Calculated properties

B3LYP-D4/C-PCM with no outer waters run on [WO(C₆H₄O₂)(C₆H₅O₂)(OH)] in water, distorted octahedral, singlet, ligand bound by 3 phenolic O and 1 phenolic OH, protonated at coordinated phenolic O; ligand, in any protonation state: catecholate finished: shortest bond length from W to the ligand's phenolic O = 1.923 Å, longest bond length from W to the ligand's phenolic O = 1.983 Å, bond length from W to the ligand's phenolic OH = 2.445 Å, bond length from W to oxo = 1.715 Å, bond length from W to hydroxide = 1.899 Å